Computed values

rev-vdW-DF2 predicts that the step from cyclo[CCH2CH2CHCHCH2CHCH]* and O* (initial state) to cyclo[CCCH2CH2CHCHCH2CH]* and OH* (final state) on the Rh(211) facet has a C-H distance in the transition state (breaking bond) of 1.35 Å, a H-O distance in the transition state (forming bond) of 1.28 Å, a magnitude of the transition state's imaginary frequency (rigid slab) of 1432 cm-1, a net Bader charge on the adsorbate in the transition state of -0.94 e and a zero-point correction to the forward barrier of -0.16 eV.
rev-vdW-DF2 predicts that the reaction C2H5* + O* → CH3CH* + OH* on Ru(10-11) has a C-H distance in the transition state (breaking bond) of 1.45 Å, a H-O distance in the transition state (forming bond) of 1.38 Å, a magnitude of the transition state's imaginary frequency (rigid slab) of 1458 cm-1, a net Bader charge on the adsorbate in the transition state of -0.99 e and a zero-point correction to the forward barrier of -0.17 eV.
rev-vdW-DF2 predicts that the elementary step CH3CH2C(O)CHCHCHCHCH* + * → CH3CH2C(O)CHCHCCHCH* + H* on Mo(110) has a C-H distance in the transition state (breaking bond) of 1.62 Å, a magnitude of the transition state's imaginary frequency (rigid slab) of 957 cm-1, a net Bader charge on the adsorbate in the transition state of -2.32 e and a zero-point correction to the forward barrier of -0.14 eV.